Q: What does r2SCAN meta-GGA give for SrZn2BeO4 (I-42m, No. 121)?
A: The ΔEf is -2.2 eV atom⁻¹.

Task: estimate the r2SCAN meta-GGA result for Fe2CuGe2 (Pmma, No. 51).
Answer: ΔEf 0.0 eV atom⁻¹